Computed values

Mo$_7$W$_5$ (P2/m)
functional: DFT (LDA)
density of electronic states g(E) within roughly 0.4 eV on either side of the Fermi level: 0.596 states/eV per atom

MgCu4Sn-type Ni$_4$PrMg
functional: DFT-PBEsol
density of electronic states g(E) within roughly 0.4 eV on either side of the Fermi level: 1.761 states/eV per atom
electron spin polarization in an energy window around E$_F$: 68.48 %
largest on-site spin moment: 1.638 μB